Compound & Method & Result \\
\hline
film of fcc Pt(111) on hexagonal Ti$_{2}$AlC(0001) & r²SCAN+rVV10 & work of separation 6.25 J/m2; shortest interatomic distance across the interface 2.47 Å; contact potential difference V$_{CPD}$ 0.918 eV \\
film of trigonal Se(10$\bar{1}$0) on zinc-blende AlSb(111)A, lattice match 2 & r²SCAN+rVV10 & work of separation 0.999 J/m2; shortest interatomic distance across the interface 2.37 Å; interface dipole -0.0443 eV \\